Calculated properties

[DFT-r2SCAN] TiSi3C4 (Pmm2, No. 25), neutral Ti vacancy (V_{Ti}), cell size N_atoms = 32: calculated largest gap near EF = 0.721 eV, calculated E_LUMO − E_HOMO = 0.000 eV
[PET-MAD-S 1.6 (machine-learned potential)] NbSnS4 (P2/m, No. 10), 2D form, 1-layer slab (remark: doubtful: it includes the strain energy of another functional's geometry): ΔEf = -0.8 eV per atom